{"formula": "pristine Cu(111)", "case": "surface Cu atom (bonded to 9 Cu, and to C of the adsorbate; 0.1 Å above the adsorbate-free surface's top heavy atom; one of 2 alike) beside intact adsorbed W(CO)6, adsorbed at a surface density of 1.14 × 10¹⁴ per cm²", "xc": "PBEsol ΔSCF on r²SCAN+rVV10 geometries", "remark": "its lab check passed, but had no case like this; at best metastable, as a reacted form is lower", "binding energy Eb of the copper 2p3/2 level with respect to the Fermi energy after calibration to one experimental line [eV]": 933.38, "Cu 2p3/2 binding energy shift relative to the substrate peak [eV]": 0.57}
{"formula": "pristine (100) surface of TiN", "case": "reaction Ru(chd)(CO)3 → C9H7O3Ru* + H* (by C-H scission, on the surface's metal atoms; Ru(chd)(CO)3 = tricarbonyl(1,3-cyclohexadiene)ruthenium) at a full inhibitor layer of bis(dimethylamino)dimethylsilane (bound by SiMe2(NMe2)2 → SiC4H12N* + C2H6N*; 1.1 per nm²), less one molecule per cell,, lateral cell area 1.78 nm², under 10 Pa of gas", "xc": "transition-state theory on rev-vdW-DF2//r²SCAN+rVV10", "remark": "not checked against measurements; no saddle was found; the products lie above the transition state; with estimated vibrations", "log10 of the reaction probability at 250 °C": -4.7}
{"formula": "gas-phase reaction IrF6 + HCl → IrClF5 + HF", "xc": "ωB97X-D3(BJ)", "d(Ir-F) for the reacting bond of reactant 1 [Å]": 1.83, "Ir–F Mayer bond order in the first reactant (reacting bond)": 0.96, "Ir Hirshfeld charge (first reactant) [e]": 0.87, "second reactant's reacting H–Cl bond length [Å]": 1.28, "Mayer bond order (MBO) of the reactive H–Cl bond in the second reactant": 0.99}
{"formula": "cleavage of adsorbed CH3C into adsorbed CH2C and one H adatom on the Si-terminated (021) face of TiSi2 in the C49 structure (lattice constants ordered a < c < b)", "xc": "harmonic transition-state theory on optB88-vdW//rev-vdW-DF2", "remark": "the same calculation in rev-vdW-DF2 missed its lab check on barriers", "decadic logarithm of the forward rate coefficient in s⁻¹ at 200 °C": 1.6, "decadic logarithm of the forward rate coefficient in s⁻¹ at 300 °C": 3.4, "decadic logarithm of the forward rate coefficient in s⁻¹ at 400 °C": 4.7, "lg(k_rev/s⁻¹) at 300 °C, site-normalised, unit coverages": 6.4}
{"formula": "Ir(111)/wz-Al0.67Sc0.33N(0001)/Ir(111) heterostructure under short-circuit conditions", "case": "8-cation-layer monodomain film, zigzag-chain ordering of the minority cation, abrupt interfaces, face-centered cubic iridium strained to match", "xc": "PBEsol on r²SCAN+rVV10 geometries", "remark": "not checked against measurements", "out-of-plane electric field Ez inside the film (negative if antiparallel to P) [MV/cm]": 2.4}
{"formula": "amorphous SiO2 with 1.4 free OH per nm²", "case": "etch step (*O)2SiF2 + H2O(g) → (*O)SiF2(OH) + *OH (H2O breaking the Si-O back bond; once the site has reacted with 1 HF), at the Si that starts bonded to F at 1.58, F at 1.58, O at 1.59 and O at 1.60 Å, whose 1.60 Å bond breaks, 1.45 nm² cell", "xc": "rev-vdW-DF2//r²SCAN+rVV10", "remark": "r2SCAN+rVV10 missed its lab check on barriers; one patch of a glass that a learned potential made; one site of one small amorphous model; the surface is metastable, as it has a lower form", "activation energy from the adsorbed state [eV]": 0.96, "energy of the transition state with respect to the infinitely separated reactants [eV]": 0.61, "reverse barrier [eV]": 0.66, "ΔE‡_overall (maximum of Ej − Ei with state j after state i) [eV]": 0.96}
{"formula": "gaseous TiF2", "case": "name: titanium difluoride", "xc": "PBE0-D3(BJ)//ωB97X-D3(BJ)", "VIE [eV]": 8.13}
{"formula": "a free-standing (001) film of 6 cation layers cut from non-polar orthorhombic (Pbcn) Hf0.5Zr0.5O2", "case": "indexed on a 5.0 × 5.7 × 5.2 Å cell, Hf and Zr in alternate planes, with 1 H2O taken up on each face per 28 Å² cell", "xc": "HSE06 on r²SCAN+rVV10 geometries", "remark": "not checked against measurements; sensitive to the arrangement of H; the k-mesh can miss a band edge", "depth of the bulk conduction band minimum below the mean vacuum level of the two faces [eV]": 1.19}
{"formula": "LaCuSi", "sg": "P63/mmc", "case": "structure optimized with r2SCAN", "xc": "LAK", "G/A (ballistic) across (0001) [×10¹⁵ S/m²]": 0.110, "G/A (ballistic) across (10-10) [×10¹⁵ S/m²]": 0.206, "G/A (ballistic) across (11-20) [×10¹⁵ S/m²]": 0.206, "G/A (ballistic) across (10-11) [×10¹⁵ S/m²]": 0.197}
{"formula": "Ir(111)-(2×2) with 0.25 ML of O in fcc sites", "case": "B atom (bonded to 3 H, and to 3 Ir of the surface) of intact adsorbed BH3, adsorbed at a surface density of 0.98 × 10¹⁴ per cm²", "xc": "r²SCAN ΔSCF on r²SCAN+rVV10 geometries", "remark": "not checked against measurements; at best metastable, as a reacted form is lower", "EB(B 1s) + Φ(adsorbate-free surface) − EB(B 1s of B bonded to 3 H in gas-phase BH3) [eV]": -3.08, "B 1s binding-energy shift excluding final-state relaxation, with the pre-adsorption surface work function added (reference: B bonded to 3 H in gas-phase BH3) [eV]": 1.76, "core-hole screening part of ΔEB(B 1s) relative to B coordinated by 3 H in BH3(g), with the adsorbate-free work function Φ added [eV]": -4.84}
{"formula": "gas-phase reaction InH3 + H2O → InH2(OH) + H2", "xc": "ωB97M-V//PBE0-D3(BJ)", "remark": "not checked against measurements; the barrier from the reactants' complex may be much higher", "one-step activation enthalpy at 298 K relative to the separated reactants [kJ mol⁻¹]": 50.3, "one-step Gibbs free energy barrier at 298 K and 1 bar relative to the separated reactants [kJ mol⁻¹]": 88, "one-step Gibbs free energy barrier at 500 K and 1 bar relative to the separated reactants [kJ mol⁻¹]": 114, "one-step Gibbs free energy barrier at 700 K and 1 bar relative to the separated reactants [kJ mol⁻¹]": 139}
{"formula": "nitrogen in-diffusion at Mo(110)", "case": "nitrogen at 1.8 atoms per nm², moving from its lowest energy minimum at depths up to 2.15 Å to its lowest at depths of 2.15 to 4.3 Å", "xc": "r²SCAN+rVV10 on rescaled rev-vdW-DF2 geometries", "overall energy barrier without zero-point correction [eV]": 1.72}
{"formula": "non-crystalline In–Ga–Zn oxide with [In]:[Ga]:[Zn] = 4:1:1", "case": "O atom (bonded to 2 In and 1 Zn; to 3 In and 1 Zn without the defect; 2.65 Å from the defect) at an O vacancy (charge +2; the missing O was bonded to 3 In and 1 Zn; nearest metals In at 2.4 Å, In at 2.6 Å, Zn at 2.6 Å, In at 2.7 Å and In at 3.3 Å)", "xc": "HSE06 on r²SCAN geometries", "remark": "such values missed their lab check; a learned potential made the glass", "¹⁷O quadrupole coupling C_Q (eQV_zz/h) [MHz]": 4.51}
{"formula": "hydroxylated rutile SnO2(110), with 4.7 terminal OH and 4.7 bridging OH per nm²", "case": "reaction OH* + BuSH → SBu* + H2O (BuSH = butanethiol), lateral cell area 1.29 nm², under 10 Pa of gas", "xc": "transition-state theory on r²SCAN+rVV10", "remark": "not checked against measurements; sensitive to the slab's thickness", "Arrhenius desorption energy E_des of the gaseous product, T = 250 °C [eV]": 0.48, "log10 A (s⁻¹) for desorption of the gaseous product at 250 °C": 15.6, "log10[k_des(product) (s⁻¹)] at 250 °C": 10.9}
{"formula": "SiI2OC(CH3)(CHC(CH3)(O))* → SiIOC(CH3)(CHC(CH3)(O))* + I* on the Si-terminated (011) surface of MnP-type RhSi (b < a < c)", "xc": "optB88-vdW//rev-vdW-DF2", "remark": "the same calculation in rev-vdW-DF2 missed its lab check; the barrier may be too low, as DFT didn't follow the whole path", "intrinsic activation energy of the surface step, from the adsorbed reactant [eV]": 0.35}
{"formula": "Si(100)-(2×1):H with H–Si–Si–H dimers", "case": "C atom (in C6H18N3Sn; bonded to 3 H and N; one of 6 alike) of the adsorbed product of the step Si-H* + Sn(NMe2)4 → Si-Sn(NMe2)3* + HNMe2, adsorbed at a surface density of 0.85 × 10¹⁴ per cm²", "xc": "HSE06 ΔSCF on r²SCAN+rVV10 geometries", "remark": "its lab check passed, but had no case like this; the product may have lower forms", "C 1s XPS peak position on a binding-energy scale zeroed at the adsorbate-free surface's vacuum level and calibrated with one measured line [eV]": 289.84}
{"formula": "wurtzite GaN with In on 33.3% of the cation sites", "case": "(0001) film at -1% biaxial strain, one quasi-random Ga32In16N48 cell", "xc": "r²SCAN+rVV10", "remark": "this method missed its lab check", "electronic dielectric constant in the basal plane": 6.05, "out-of-plane optical dielectric constant (parallel to c)": 6.33}
{"formula": "gaseous ICN", "case": "name: cyanogen iodide", "xc": "binary-encounter-Bethe (BEB) theory on Hartree-Fock orbitals with an ωB97M-V threshold", "remark": "not checked against measurements", "Maxwellian-averaged ionization rate coefficient at an electron temperature of 2 eV [m³/s]": 1.9e-16, "Maxwellian-averaged ionization rate coefficient at an electron temperature of 3 eV [m³/s]": 1.7e-15, "Maxwellian-averaged ionization rate coefficient at an electron temperature of 5 eV [m³/s]": 1.1e-14, "Maxwellian-averaged ionization rate coefficient at an electron temperature of 10 eV [m³/s]": 5.5e-14}
{"formula": "aqueous [CuF(H2O)2]", "case": "T-shaped, singlet", "xc": "B3LYP-D4/C-PCM with no outer waters", "O–H bond length for the most positively charged H [Å]": 0.972, "zero point energy EZP [kJ mol⁻¹]": 127.5, "CN(Cu)": 3}
{"formula": "monoclinic hafnium dioxide", "sg": "P21/c", "case": "C interstitial defect, charge +3, spin 1/2, about C1 symmetry, nucleus: O with 1 C at 1.35 Å and 3 Hf at 2.23 to 2.41 Å, 1.35 Å from the atom with the most spin", "xc": "PBEsol on HSE06 geometries", "remark": "this charge is never the stable one", "a_iso(¹⁷O) [MHz]": -19.1, "¹⁷O anisotropic HFCC A_aniso (A∥ = A_iso + 2A_aniso) [MHz]": -15.8, "oxygen-17 quadrupole coupling constant (QCC) [MHz]": -7.20, "integrated spin magnetization in the atom's Voronoi volume [electrons]": 0.094}
{"formula": "germanium-doped ZrO2, monoclinic P21/c polymorph, 6.25% cation-site doping", "case": "on a (001) polar-phase template at 0% epitaxial strain, in its own energetically favored orientation, one Zr30Ge2O64 quasirandom configuration", "xc": "r²SCAN+rVV10", "average Bader charge of Ge [e]": 2.50, "average Bader charge of Zr [e]": 2.68, "average Bader charge of O [e]": -1.33}
{"formula": "amorphous Si3N4 with 4.3 NH2 and 4.3 NH per nm²", "case": "reaction NH2* + tBuCOOH → O2CtBu* + NH3 (tBuCOOH = pivalic acid), 1.16 nm² cell, gas at 10 Pa", "xc": "transition-state theory on rev-vdW-DF2//r²SCAN+rVV10", "remark": "this method missed its lab check on sticking probabilities; its edge-sharing tetrahedra may be unusually reactive; one patch of a glass that a learned potential made; the slab has a lower form", "log10 of the net rate per site in s⁻¹ at 150 °C, ignoring competing reactions": 0.9, "log10 of the net rate per site in s⁻¹ at 250 °C, ignoring competing reactions": 0.6, "log10 of the net rate per site in s⁻¹ at 350 °C, ignoring competing reactions": 0.4, "log10 of the net rate per site in s⁻¹ at 450 °C, ignoring competing reactions": 0.3}
{"formula": "isolated neutral Mn–La diatomic system", "case": "state: lowest found, energy reference: free atoms", "xc": "scalar-relativistic MP2", "remark": "not checked against measurements", "interaction energy ΔE_int at 0.9 Å [eV]": 230.0, "interaction energy ΔE_int at 1 Å [eV]": 135.8, "interaction energy ΔE_int at 1.1 Å [eV]": 80.67}
{"formula": "oxygen vacancy in amorphous indium–gallium oxide (In:Ga atomic ratio 2:1)", "case": "simulation cell of 180 atoms, sample ID 3", "xc": "HSE06 (relaxed in HSE06) + transition-state theory with r²SCAN prefactors", "remark": "a learned potential made the glass; not checked against measurements", "log10 of the defect diffusion coefficient in cm²/s at 200 °C, with the Fermi level at the CBM and trapping at charge 0": -13.9, "log10 of the defect diffusion coefficient in cm²/s at 300 °C, with the Fermi level at the CBM and trapping at charge 0": -11.5, "log10 of the defect diffusion coefficient in cm²/s at 400 °C, with the Fermi level at the CBM and trapping at charge 0": -9.8}